Task: estimate the rSCAN result for Ga5AlN6 (Cm) (at 5 GPa).
Answer: theoretical smallest valence-to-conduction band gap at the same k-point 2.838 eV

Q: What does PBE+D3(BJ) give for Zn2NCl (P3m1)?
A: The bulk modulus B_0 is 50 GPa.

Task: estimate the MACE-MPA-0+D3(BJ) (machine-learned potential) result for Li₂GaAlO₄ (Pc, no. 7).
Answer: heat of formation -2.58 eV/atom

Q: What does HSE06@PBE give for ordered W₀.₇₅Mo₀.₂₅O₃ (P4, no. 75) (+1.5% biaxial strain in (001), no Poisson relaxation)?
A: The theoretical band gap is 1.77 eV.

Q: What does PBE give for ordered Sn₀.₅Ge₀.₅C₇ (P-4m2, no. 115) (-0.5% (001) biaxial strain) (remark: without LO-TO splitting)?
A: The highest-frequency Γ mode without LO–TO splitting is 1194 cm-1.

Q: What does PBE give for Ga₂NP (R3m, no. 160) (uniaxially strained by -0.8% along [0001])?
A: The electronic DOS in a window of about ±0.2 eV centered on the Fermi energy is 0.066 states/eV per atom.

Q: What does PBE give for InAl₂N₃ (Cm, no. 8)?
A: The theoretical smallest valence-to-conduction band gap at the same k-point is 1.680 eV.

Q: What does PET-OMat-S (machine-learned potential) give for ordered HfGe₀.₅Sn₀.₅ (R3m, no. 160)?
A: The V/N is 22.2 Å³ per atom.